Calculated properties

r²SCAN gives Mn2NiSn3 (Cmmm, No. 65) a states at the Fermi level of 0.55 per eV per atom.
r²SCAN gives YNi2AsN (Cmcm, No. 63) a states at the Fermi level of 0.59 per eV per atom.
r2SCAN+rVV10 gives CrSnSe4 (C2/m, No. 12) a states at the Fermi level of 0.51 per eV per atom.
r²SCAN gives Sc5TiAl6 (Immm, No. 71) a states at the Fermi level of 0.44 per eV per atom.
r²SCAN gives BaAg2In2 (Pnma, No. 62) a states at the Fermi level of 0.62 per eV per atom.
r²SCAN predicts that Cu8Ge2Si (Immm, No. 71) has a states at the Fermi level of 0.21 per eV per atom.
r²SCAN predicts that La2MgPd4Si3 (P-4m2) has a states at the Fermi level of 0.42 per eV per atom.
r²SCAN gives YPdPt4 (F-43m, No. 216) a states at the Fermi level of 0.57 per eV per atom.